First-principles data

* rhombohedral CuGaS2 (R-3m): DFT-PBEsol lowest optical-branch frequency at the BZ center (negative for an imaginary mode) 80.32 cm^-1